Simulation summary

* TiCu2 (I4/mmm): r²SCAN Fermi-level density of states 0.30 per eV per atom
* NiRu2Ir3 (C2/m): r²SCAN ΔH_f 0.01 eV per atom